First-principles data

| compound | symmetry | functional | result | measured |
|---|---|---|---|---|
| WNb2Ba4O12 | R3m | r2SCAN | ρ 6.78 g/cm³; decomposition energy ΔEd (compound minus competing phases) -2 meV/atom; E_coh 6.42 eV atom⁻¹ | - |
| PtCeGe2 | Immm | r2SCAN | ρ 9.81 g/cm³; decomposition energy ΔEd (compound minus competing phases) -17 meV/atom; E_coh 5.31 eV atom⁻¹; Fermi-level density of states 0.52 per eV per atom | - |
| GaCr5 | P-3m1 | r2SCAN | ρ 6.89 g/cm³; decomposition energy ΔEd (compound minus competing phases) 13 meV/atom; E_coh 3.42 eV atom⁻¹; Fermi-level density of states 0.03 per eV per atom | - |
| TcIn32Hg7Se24 | P1 | r²SCAN+rVV10 | ρ 6.60 g/cm³; decomposition energy ΔEd (compound minus competing phases) 114 meV/atom; E_coh 2.91 eV atom⁻¹; Fermi-level density of states 0.11 per eV per atom | - |
| ZnNa2Br4 | Pnma | r²SCAN+rVV10 | ρ 3.57 g/cm³; decomposition energy ΔEd (compound minus competing phases) -2 meV/atom; E_coh 2.87 eV atom⁻¹ | - |
| Mo2FeTlO8 | Pnma | r²SCAN+U+rVV10 | ρ 5.43 g/cm³; decomposition energy ΔEd (compound minus competing phases) 11 meV/atom | - |
| chalcopyrite BeGeP2 | - | r2SCAN | ρ 3.41 g/cm³; decomposition energy ΔEd (compound minus competing phases) -41 meV/atom; E_coh 3.95 eV atom⁻¹ | - |
| AuPd3Mg2 | P21/m | r²SCAN+rVV10 | ρ 10.07 g/cm³; decomposition energy ΔEd (compound minus competing phases) 11 meV/atom; E_coh 4.04 eV atom⁻¹; Fermi-level density of states 0.37 per eV per atom | - |
| Ca3NiMnO6 | R-3c | r2SCAN | ρ 4.37 g/cm³; decomposition energy ΔEd (compound minus competing phases) 1 meV/atom; E_coh 5.42 eV atom⁻¹ | - |
| MgTa2O6 | P42/mnm | r2SCAN | ρ 7.81 g/cm³; decomposition energy ΔEd (compound minus competing phases) 6 meV/atom; E_coh 6.99 eV atom⁻¹ | - |
| Mg3NF3 | Pm-3m | r²SCAN+rVV10 | ρ 3.24 g/cm³; decomposition energy ΔEd (compound minus competing phases) -16 meV/atom; E_coh 4.70 eV atom⁻¹ | density 3.18 g/cm³ (cubic, X-ray density, powder X-ray diffraction) |
| Cu3Mg2Si | P63/mmc | r2SCAN | ρ 5.29 g/cm³; decomposition energy ΔEd (compound minus competing phases) -74 meV/atom; E_coh 3.54 eV atom⁻¹; Fermi-level density of states 0.21 per eV per atom | - |
| PbMg2F6 | P-31m | r²SCAN+rVV10 | ρ 4.97 g/cm³; decomposition energy ΔEd (compound minus competing phases) 38 meV/atom; E_coh 4.75 eV atom⁻¹ | - |
| BaLa2Se4 | I-42d | r²SCAN+rVV10 | ρ 6.11 g/cm³; decomposition energy ΔEd (compound minus competing phases) -11 meV/atom; E_coh 5.44 eV atom⁻¹ | - |
| SnPa2Sb3 | P-4m2 | r2SCAN | ρ 9.60 g/cm³; decomposition energy ΔEd (compound minus competing phases) -12 meV/atom; E_coh 4.53 eV atom⁻¹; Fermi-level density of states 0.69 per eV per atom | - |
| MoCa6O8 | Fm-3m | r2SCAN | ρ 3.64 g/cm³; decomposition energy ΔEd (compound minus competing phases) 34 meV/atom; E_coh 5.72 eV atom⁻¹ | - |
| AlGa2N3 | Imm2 | PBEsol | ρ 5.21 g/cm³; decomposition energy ΔEd (compound minus competing phases) 12 meV/atom | - |
| half-Heusler LiMgSb | F-43m | r²SCAN+rVV10 | ρ 3.52 g/cm³; decomposition energy ΔEd (compound minus competing phases) -87 meV/atom; E_coh 2.76 eV atom⁻¹ | - |
| Mo3Ba4O10 | P21 | r2SCAN | ρ 6.36 g/cm³; decomposition energy ΔEd (compound minus competing phases) 54 meV/atom; E_coh 5.76 eV atom⁻¹ | - |
| ZnCd2Se2S | Imm2 | r2SCAN | ρ 5.23 g/cm³; decomposition energy ΔEd (compound minus competing phases) 38 meV/atom; E_coh 2.73 eV atom⁻¹ | - |
| CrFe8Li16B7O32 | P1 | r²SCAN+U | ρ 3.23 g/cm³; decomposition energy ΔEd (compound minus competing phases) 79 meV/atom | - |
| Al2Ag2Te3S | C2 | r²SCAN+rVV10 | ρ 5.14 g/cm³; decomposition energy ΔEd (compound minus competing phases) 37 meV/atom; E_coh 3.55 eV atom⁻¹ | - |
| Cd11TcAs24 | C222 | r²SCANh | ρ 5.78 g/cm³; decomposition energy ΔEd (compound minus competing phases) 77 meV/atom | - |
| CrSc24Se23S24 | P1 | r2SCAN | ρ 4.04 g/cm³; decomposition energy ΔEd (compound minus competing phases) 102 meV/atom; E_coh 4.88 eV atom⁻¹; Fermi-level density of states 0.00 per eV per atom | - |